First-principles data

According to r2SCAN+rVV10//rev-vdW-DF2, the bond-breaking step HCHO* → CH2* + O* on fluorine-precovered molybdenum (110), 10.7 F nm⁻² (simulation cell of 1.12 nm² in the surface plane) (remark: the same calculation in rev-vdW-DF2 missed its lab check on clean surfaces' barriers; the layer rearranges into a higher form than its reference, and a lower one may exist; the layer has a lower arrangement that the search missed) has an activation energy (E_a) relative to the adsorbed reactant state of 0.54 eV and a reverse activation barrier from the separately adsorbed products of 2.24 eV. At the r2SCAN+rVV10//rev-vdW-DF2 level, the bond-breaking step (CH3)3CNH2* → CH3C(CH2)(CH3)NH2* + H* on fluorine-precovered rhodium (111), 9.9 F nm⁻² (simulation cell of 1.01 nm² in the surface plane) (remark: the same calculation in rev-vdW-DF2 missed its lab check on clean surfaces' barriers; the slab's lower magnetic state isn't used) shows an activation energy (E_a) relative to the adsorbed reactant state of 0.57 eV and an E_TS(covered) − E_TS(clean), both relative to the gas phase of -1.03 eV. According to r2SCAN+rVV10//rev-vdW-DF2, the dissociation of adsorbed HCOOH to adsorbed HCO and OH on the Ir(111) surface with CO preadsorbed at a coverage of 3.9 nm⁻² (simulation cell of 1.03 nm² in the surface plane) (remark: the same calculation in rev-vdW-DF2 missed its lab check on clean surfaces' barriers) has an activation energy (E_a) relative to the adsorbed reactant state of 0.38 eV, a reverse activation barrier from the separately adsorbed products of 0.21 eV and an E_TS(covered) − E_TS(clean), both relative to the gas phase of 0.09 eV. At the rev-vdW-DF2 level, the reaction Ru(C2H5)Cp(CO)2* → RuCp(CO)2* + C2H5* on Ru(10-15) precovered with 11.8 H per nm² (simulation cell of 1.69 nm² in the surface plane) (remark: this method missed its lab check on clean surfaces' barriers) shows an activation energy (E_a) relative to the adsorbed reactant state of 0.46 eV and an E_TS relative to the gas-phase reactant of -1.59 eV. At the RPBE//rev-vdW-DF2 level, the reaction Si2H6* → 2 SiH3* on Co/Si-terminated CoSi(100) precovered with 13.7 Si per nm² (simulation cell of 1.17 nm² in the surface plane) (remark: the reactant is unbound in this method, so this means little) shows an activation energy (E_a) relative to the adsorbed reactant state of 1.18 eV.